Simulation summary

r2SCAN meta-GGA gives Zr₃SiB (#63) a cell volume per atom of 18 Å3/atom.

GAM predicts that Pd5Pt5Ru2 (Pmma) (2 + 2 superlattice) has a cell volume per atom of 15 Å3/atom.

r2SCAN meta-GGA predicts that BaSrCoGe (#6) (2 + 2 superlattice) has a cell volume per atom of 33 Å3/atom.

MACE-MPA-0 (machine-learned potential) predicts that MgTaPtAu (#99) (3 + 3 superlattice) has a cell volume per atom of 17 Å3/atom.

PET-OMat-S (machine-learned potential) gives NiHgGa (#131) a cell volume per atom of 18 Å3/atom.

DFT (PBEsol) predicts that Sc₂AlGaN₄ (#6) (2 + 2 superlattice) has a cell volume per atom of 12 Å3/atom.

r2SCAN meta-GGA gives SnSiO₄ (#65) a cell volume per atom of 10 Å3/atom.

r2SCAN meta-GGA predicts that TiNi2Ge2 (I4/mmm) has a cell volume per atom of 14 Å3/atom.

DFT (PBEsol) gives NbWC2 (Pmm2) (1 + 1 superlattice) a cell volume per atom of 11 Å3/atom.

DFT (PBEsol) predicts that Ga₄N₂PAs (#38) has a cell volume per atom of 16 Å3/atom.

rSCAN predicts that MoWAl₁₀ (#149) (1 + 1 superlattice) has a cell volume per atom of 15 Å3/atom.

MEAM (force field) predicts that MnCoFe₂ (#123) (1 + 1 superlattice) has a cell volume per atom of 12 Å3/atom.

HSE06 hybrid DFT gives CsRhS₂ (#166) a cell volume per atom of 22 Å3/atom.

DFT (PBEsol) predicts that CaPbP₂ (#122) (remark: doubtful: it relaxed to a cell whose proportions differ from the given one's by over 8%) has a cell volume per atom of 28 Å3/atom.

DFT (PBEsol) predicts that LiCoIrSi (#216) (1 + 1 superlattice) has a cell volume per atom of 11 Å3/atom.

EAM (force field) gives MoCo4Pt (F-43m) a cell volume per atom of 13 Å3/atom.